Calculated properties

PbSe [P6<sub>3</sub>/mmc] / rev-vdW-DF2 / density of states within about 0.2 eV of the Fermi level: 0.033 states/eV per atom / energy relative to the Cmcm structure: 9.06 meV/atom
Co<sub>2</sub>La<sub>2</sub>I [P-6m2] / revPBE / density of states within about 0.2 eV of the Fermi level: 0.763 states/eV per atom
γ-Nb<sub>4</sub>N<sub>3</sub> [I4/mmm], (001) biaxial strain, ε = +1% / AM05 / density of states within about 0.2 eV of the Fermi level: 0.406 states/eV per atom
YNbSe2Te2 [P-6m2] / optB88-vdW / density of states within about 0.2 eV of the Fermi level: 0.975 states/eV per atom
CoRuGeSi [P4mm] / LDA / density of states within about 0.2 eV of the Fermi level: 0.698 states/eV per atom / mean Fermi velocity: 2.439 10⁵ m/s
NiHfGe<sub>2</sub> [Pmn2<sub>1</sub>], uniaxial strain ε = -1.2% along [001] / PBE / density of states within about 0.2 eV of the Fermi level: 0.377 states/eV per atom
CoInO<sub>3</sub> [P6<sub>3</sub>/mmc] / PW91 / density of states within about 0.2 eV of the Fermi level: 0.621 states/eV per atom / spin polarisation near the Fermi level: -80.67 % / largest spin moment on one atom: 1.474 μB
SbBN<sub>2</sub> [Pmma] / optB86b-vdW / density of states within about 0.2 eV of the Fermi level: 0.472 states/eV per atom
AgSn2 [P6/mmm], at 2 GPa / r2SCAN / density of states within about 0.2 eV of the Fermi level: 0.352 states/eV per atom
P [Cmce] / LDA / density of states within about 0.2 eV of the Fermi level: 0.052 states/eV per atom
Zn<sub>3</sub>LaPAs<sub>2</sub> [P-6m2], lattice parameters set to YZn<sub>3</sub>PAs<sub>2</sub> values / LDA (remark: doubtful) / density of states within about 0.2 eV of the Fermi level: 0.020 states/eV per atom
Ga<sub>3</sub>InP<sub>2</sub>Sb<sub>2</sub> [R3m], lattice parameters set to InGa<sub>3</sub>As<sub>2</sub>Sb<sub>2</sub> values / PBE / density of states within about 0.2 eV of the Fermi level: 0.051 states/eV per atom
Hf<sub>2</sub>GeSn [R3m] / PBEsol / density of states within about 0.2 eV of the Fermi level: 0.594 states/eV per atom / mean Fermi velocity: 2.748 10⁵ m/s
AlP [P-6m2], pressure: 2 GPa / rev-vdW-DF2 / density of states within about 0.2 eV of the Fermi level: 0.325 states/eV per atom / mean Fermi velocity: 11.07 10⁵ m/s / enthalpy relative to the P63/mmc structure: -142.8 meV/atom
TaNb4N5 [Cm] / rev-vdW-DF2 / density of states within about 0.2 eV of the Fermi level: 0.108 states/eV per atom
D019 Fe3Sn [P63/mmc], spins ferromagnetic / AM05 / density of states within about 0.2 eV of the Fermi level: 0.652 states/eV per atom / spin polarisation near the Fermi level: -5.48 % / largest spin moment on one atom: 2.371 μB [experiment: Fe3Sn (D0_19, P63/mmc): ordered moment 2.27 μB (for Fe, 77 K)]